- tetragonal SnCo8 (space group I4/mmm, no. 139), element: Sn: DFT-r2SCAN site-to-site spread in ¹¹⁹Sn isomer shift (δ_max − δ_min) 0.00 mm/s, ¹¹⁹Sn quadrupole splitting 0.02 mm/s